Simulation summary

* C15 TaCo2 [Fd-3m]: rev-vdW-DF2 formation energy from the elements -0.24 eV atom⁻¹
* Ti2AlC MAX phase: revTPSS formation energy from the elements -0.77 eV atom⁻¹